KMgRhF6 [Imma]
functional: HSE06
computed band-gap energy: 3.8 eV